Simulation summary

crystal & space group & functional & calculated energy band gap [eV] \\
\hline
Mg3Sc3CuGe2 & P-62m & vdW-DF-C09 & 0.00 \\